Simulation summary

When a MgF2 (100)/ZnSb2O6 (100) heterostructure is calculated with r²SCAN+rVV10 with HSE06 band edges, the valence band step from ZnSb2O6 to MgF2 is -2.21 eV and the conduction band step from ZnSb2O6 to MgF2 is 4.61 eV. We ran r²SCAN+rVV10 with HSE06 band edges on a NaF (100)/Cs2PtCl6 (100) heterostructure and found that its valence band step from Cs2PtCl6 to NaF is -2.24 eV and its conduction band step from Cs2PtCl6 to NaF is 3.44 eV. We ran r²SCAN+rVV10 with HSE06 band edges on a KBr (100)/YPtSb (100) heterostructure and found that its valence band step from YPtSb to KBr is -4.70 eV and its conduction band step from YPtSb to KBr is 0.171 eV. We ran r²SCAN+rVV10 with HSE06 band edges on C2/c Bi2Ti4O11(100) on Immm RbO(011) and found that its valence band step from RbO to Bi2Ti4O11 is -2.16 eV and its conduction band step from RbO to Bi2Ti4O11 is -2.10 eV. When a SrS (100)/Ge2Sb2Te5 (0001) heterostructure is calculated with r²SCAN+rVV10 with HSE06 band edges, the valence band step from Ge2Sb2Te5 to SrS is -0.873 eV and the conduction band step from Ge2Sb2Te5 to SrS is 2.21 eV. When a RbF (100)/SrO2 (001) heterostructure is calculated with r²SCAN+rVV10 with HSE06 band edges, the valence band step from SrO2 to RbF is -2.19 eV and the conduction band step from SrO2 to RbF is 0.846 eV. When I41/amd CaCrO4(100) on I41/amd LuVO4(100) is calculated with r²SCAN+rVV10 with HSE06 band edges, the valence band step from LuVO4 to CaCrO4 is -0.544 eV and the conduction band step from LuVO4 to CaCrO4 is -1.41 eV. We ran r²SCAN+rVV10 with HSE06 band edges on a CaI2 (0001)/RuSb2 (110) heterostructure and found that its valence band step from RuSb2 to CaI2 is -2.04 eV and its conduction band step from RuSb2 to CaI2 is 1.72 eV.